First-principles data

Within DFT (r2SCAN), AgSn2P [R-3m] is found to have a bulk modulus of 67 GPa.

Ba2Pt [R-3m] was studied in r²SCAN+rVV10, where its bulk modulus equals 15 GPa.

ordered ScSe0.25S0.75 [Cmmm] was studied in DFT (r2SCAN), where its bulk modulus equals 100 GPa.

LiPd2Tl [I4/mmm] was studied in DFT (r2SCAN), where its bulk modulus equals 106 GPa.

Within DFT (r2SCAN), ZrMnGe2 [Pbam] is found to have a bulk modulus of 91 GPa.

NbNi2Se3 [P21/m] was studied in r²SCAN+rVV10, where its bulk modulus equals 44 GPa.

Within r²SCAN+rVV10, TaTe3 [Cmcm] is found to have a bulk modulus of 42 GPa.

Within DFT (r2SCAN), Mn6AlSi [C2/m] is found to have a bulk modulus of 96 GPa.

SrAl2Ge2 [P-3m1] was studied in DFT (r2SCAN), where its bulk modulus equals 61 GPa.

Within DFT (r2SCAN), Fe13Pt3 [Amm2] is found to have a bulk modulus of 192 GPa.

β-ZrSi [Cmcm] was studied in DFT-PBEsol, where its bulk modulus equals 153 GPa.

Mg3MoO6 [R3] was studied in r²SCAN+rVV10, where its bulk modulus equals 155 GPa.